thermal ALD of Ir on Ir(111) from IrCp(CO)2, then N2H4, doses: 10 Pa for 2 s then 100 Pa for 10 s, with 5 s purges; a mean-field microkinetic model on RPBE//rev-vdW-DF2 (worse than guessing on published processes) (remark: this model missed its lab check; the precursor already loosens a ligand as it lands; the model has no sink for the precursor's carbon, so any that stays limits growth); lowest temperature of the ALD window (scanned from 50 to 400 °C) 400 °C
beta-trisilicon tetranitride, P dopant on a N site (P_{N}), 6h N site, charge +1, 1 unpaired electron; PBEsol (partly with r2SCAN force constants) + T-matrix (remark: not checked against measurements; the defect's scattering is probably a little low; a weak resonance can come from the cell's size; leaves out scattering by the defect's spin or reorientation; this method makes the pure crystal's conductivity far too high; rough, as an atom is too loosely held to be harmonic); resonant phonon-scattering frequency 2.3 THz
reaction of [Cu(H2O)6]²⁺ with NCS⁻ in water to give [Cu(NCS)(H2O)5]⁺ and H2O, ligand, in any protonation state: thiocyanate; ωB97M-V/SMD//B3LYP-D4 with 12 explicit outer waters (remark: this method missed its lab check; the method's mean absolute error on like measurements is 1.8 log units); log10 of the binding constant at 25 °C 4.0; standard Gibbs energy of reaction at 25 °C -22.7 kJ/mol
amorphous InGaZnO4 of low density (5.24 g/cm³), Ga atom (bonded to 4 O at 1.77 to 1.93 Å), defect-free, quenched sample 1; r2SCAN meta-GGA (remark: such values missed their lab check; a learned potential made the glass; the sign means little, as η is near 1); quadrupole coupling C_Q of ⁷¹Ga 22.2 MHz; field-gradient asymmetry η 0.91
Al5W [P6322], Cl substituting for Al, the 2b Al site; LAK + defect scattering theory (remark: not checked against measurements; only the initial slope, as a whole at.% may add far less); residual resistivity in the dilute limit (averaged over directions) 15.6 μΩ cm per at.%
wurtzite CdS [P63mc], interstitial Cr, in the growth that favours it most, with chemical potentials relative to the elements of -0.45 eV for Cr; r2SCAN+rVV10 with HSE06 band edges (remark: a lower state may be missing; an unsure finite-size correction; not checked against measurements); formation energy with Fermi level at valence band top (charge +3) -1.16 eV
adsorbed iridium cluster of 5 atoms on the clean W-terminated WC(0001) surface, unreacted with the surface; r2SCAN+rVV10 (remark: this method missed its lab check; a larger cell may hold a lower, longer shape); energy of the heaped or upright form less the flat-lying form 2.94 eV
Hf0.5Zr0.5O2/SiO2 bilayer on (001) silicon, model's only O atom bonded to two Hf and one Zr in the amorphous SiO2 on the channel's lower face in a stack; PBEsol on HSE06 geometries (remark: atoms' shifts narrowly missed their lab check; one small model of the interface; includes this model's interface dipole); initial-state O 1s binding-energy shift (relative to the mean line inside the amorphous SiO2 on the channel's upper face) 0.04 eV
asymmetric 21.8° grain boundary (1 -5 3)/(1 -17 5) (Σ21) in fcc Al; r2SCAN + Landauer transport (remark: this method missed its lab check); specific resistance 0.321 fΩ m²; mean electron reflection probability (incident from the (1 -5 3) grain) 30.6 %; mean electron reflection probability (incident from the (1 -17 5) grain) 32.1 %; Landauer conductance per area 0.9761 ×10¹⁵ S/m²
amorphous TiO2 with 4.1 OH/nm², reaction O-H* + Mo(NMe2)4 → O-Mo(NMe2)3* + HNMe2 (Mo(NMe2)4 = tetrakis(dimethylamido)molybdenum), 1.46 nm² cell; r2SCAN+rVV10 (remark: this method missed its lab check on barriers; a lower path may exist; one patch of a glass that a learned potential made); transition-state energy (relative to the separated reactants) -1.84 eV
a-InGaZnO (In:Ga:Zn = 4:1:1), O atom (neighbours In at 2.06 Å (which has 5 O), In at 2.13 Å (5 O), In at 2.21 Å (5 O), In at 2.45 Å (5 O); 2.4 Å from the defect) at an O vacancy (charge +2; the missing O was bonded to 2 In and 2 Ga; nearest metals Ga at 2.2 Å, In at 2.3 Å, In at 2.5 Å, Ga at 2.8 Å and Zn at 3.3 Å); LAK on r2SCAN geometries (remark: such values missed their lab check; a learned potential made the glass; includes a lasting rearrangement of the glass); quadrupole coupling C_Q of ¹⁷O 2.86 MHz; field-gradient asymmetry η 0.63
solid Ga(NMe3)H3, molecular crystal, space group R3; rev-vdW-DF2 (remark: this method missed its lab check on differences between like compounds; melting and decomposition are ignored; this method overstates metal-organics' vapor pressures, on average over tenfold; this functional's sublimation energies depend on the pseudopotentials); log10 of the vapor pressure in Pa (-50 °C) -0.7; log10 of the vapor pressure in Pa (0 °C) 1.9; log10 of the vapor pressure in Pa (25 °C) 2.9; log10 of the vapor pressure in Pa (50 °C) 3.7; sublimation temperature at a vapor pressure of 1 Torr 278 K
monolayer MoS2 capped with amorphous HfO2, O atom (bonded to 4 Hf at 2.09 to 2.43 Å; 2.6 Å from the defect's centre; 3.0 Å into the amorphous HfO2 from the interface) at an O dangling bond (backed by two Hf) (charge -1; 1.2 Å into the amorphous HfO2 from the interface) in a stack; r2SCAN ΔSCF on HSE06+D3(BJ) geometries (remark: atoms' shifts narrowly missed their lab check; one small model of the interface); core-level O 1s binding-energy shift (relative to the mean line inside the amorphous HfO2 without the defect) -0.36 eV
electron-impact fragmentation of WF2Cl gas into the cation WF2⁺ and the atomic anion Cl⁻; ωB97M-V//ωB97X-D3(BJ) (remark: not checked against measurements); thermochemical threshold energy at 0 K 8.99 eV
Si(110) slab with H atoms on the remaining surface sites, band of the bend of SiH bonded to Ge and two Si (2 modes per cell) at the reacting site after the step SiH2Cl* → SiH* + HCl(g) (at two bonded surface atoms (Ge-SiH2Cl and Ge-H)), 1.3 nm² cell; rev-vdW-DF2 (remark: not checked against measurements; the product may have lower forms); infrared intensity (per cell, field normal to the surface) 1.8 km/mol
reaction HF + SiH2Br(SiH3) → HBr + SiH2F(SiH3) in aqueous solution, undissociated molecules at 1 mol/L in pure water, no explicit solvent; LC-ωPBE-D3(BJ)/SMD//B3LYP-D4 (remark: checked against only a few measurements; the continuum hydrates HF too weakly); Gibbs energy of reaction at 25 °C -16.7 kJ/mol